Formula & Space group & System & Theory & Remark & Result \\
\hline
BaMg(CO3)2 & R-3c & K on Ba's site & r²SCAN with HSE06 band edges & further charges may be stable & number of unpaired electrons (q = 0) 1; number of unpaired electrons (q = -1) 0.00 \\
Mg5Rb2As4 & Cmcm & Ge_As center, at (0, 0.27, 0.1), Wyckoff 8f & r²SCAN+rVV10 with HSE06 band edges & - & number of unpaired electrons (q = +1) 2; number of unpaired electrons (q = 0) 1; number of unpaired electrons (q = -1) 0.00 \\
silicon diselenide & I-42d & v_Se center & r²SCAN+rVV10 with HSE06 band edges & - & number of unpaired electrons (q = +2) 0.00; number of unpaired electrons (q = 0) 0.00; number of unpaired electrons (q = -1) 1; number of unpaired electrons (q = -2) 0.00 \\
RbZnBe3F9 & P-6c2 & O on F's site, site 6k at 0.42 0.28 0.25 & r²SCAN with HSE06 band edges & - & number of unpaired electrons (q = +1) 0.00; number of unpaired electrons (q = 0) 1; number of unpaired electrons (q = -1) 0.00 \\
Zn2BaSi2O7 & Cmcm & K_Ba center & r²SCAN with HSE06 band edges & further charges may be stable & number of unpaired electrons (q = 0) 1; number of unpaired electrons (q = -1) 0.00 \\
Y4Zr3O12 & P-1 & Zr vacancy, site 2i at 0.15 0.6 0.33 & r²SCAN with HSE06 band edges & - & number of unpaired electrons (q = -2) 0.00; number of unpaired electrons (q = -4) 0.00 \\
holmium arsenate & I41/amd & O_i center & r²SCAN with HSE06 band edges & - & number of unpaired electrons (q = +2) 0.00; number of unpaired electrons (q = +1) 1; number of unpaired electrons (q = 0) 0.00; number of unpaired electrons (q = -1) 1; number of unpaired electrons (q = -2) 0.00 \\
chalcopyrite CdSiAs2 & I-42d & Cd on As's site & r²SCAN with HSE06 band edges & - & number of unpaired electrons (q = +1) 0.00; number of unpaired electrons (q = 0) 1; number of unpaired electrons (q = -1) 0.00 \\